| Compound | Space group | Theory | Result |
|---|---|---|---|
| orthorhombic B4 Fe5 Hf2 | Fmmm | r2SCAN | quadrupole coupling size (B) 1.24 MHz; highest NQR line (B) 0.675 MHz |
| orthorhombic As1 S1 Sm1 | Pnma | r2SCAN | quadrupole coupling size (S) 4.21 MHz; highest NQR line (S) 2.12 MHz |
| triclinic C₁₈H₁₂CuKN₂O₂ | P-1 | r2SCAN+rVV10 | quadrupole coupling size (Cu) 33.5 MHz; highest NQR line (Cu) 17.9 MHz |
| tetragonal Nb1 Sc1 Ti2 | P4/mmm | r2SCAN | quadrupole coupling size (Ti) 8.07 MHz; highest NQR line (Ti) 1.73 MHz; field gradient Vzz (Nb) 5.08 ×10²¹ V/m²; field gradient's asymmetry (Nb) 0.00; quadrupole coupling size (Nb) 39.3 MHz; highest NQR line (Nb) 6.55 MHz |
| tetragonal Al2 Fe1 Ni1 Rh2 Ti2 | P-4m2 | r2SCAN | quadrupole coupling size (Al) 1.07 MHz; highest NQR line (Al) 0.291 MHz |
| orthorhombic Nb1 Ni1 Ti1 | Ima2 | r2SCAN | quadrupole coupling size (Nb) 42.7 MHz; highest NQR line (Nb) 6.69 MHz; field gradient Vzz (Ni) 0.39 ×10²¹ V/m²; field gradient's asymmetry (Ni) 0.22; quadrupole coupling size (Ni) 1.51 MHz; highest NQR line (Ni) 0.762 MHz |
| monoclinic Ga2 Mg8 Pd1 | C2/m | r2SCAN | quadrupole coupling size (Ga) 12.5 MHz; highest NQR line (Ga) 6.74 MHz |
| triclinic Bi1 In3 Mg1 | P-1 | r2SCAN+rVV10 | quadrupole coupling size (Bi) 321 MHz; highest NQR line (Bi) 53.4 MHz |
| SrCuInP2 | C2/m | r2SCAN | quadrupole coupling size (Cu) 57.2 MHz; highest NQR line (Cu) 28.6 MHz; field gradient Vzz (In) 23.2 ×10²¹ V/m²; field gradient's asymmetry (In) 0.31; quadrupole coupling size (In) 432 MHz; highest NQR line (In) 71.5 MHz |
| orthorhombic Ge3 Hf1 Rh3 Sc2 | Amm2 | r2SCAN | quadrupole coupling size (Hf) 227 MHz; highest NQR line (Hf) 47.5 MHz |
| orthorhombic F7 Sc1 V1 | Cmcm | r2SCAN+U | quadrupole coupling size (V) 6.00 MHz; highest NQR line (V) 1.29 MHz |
| C7H5ON | P-1 | r2SCAN+rVV10 | quadrupole coupling size (N) 3.40 MHz; highest NQR line (N) 2.73 MHz |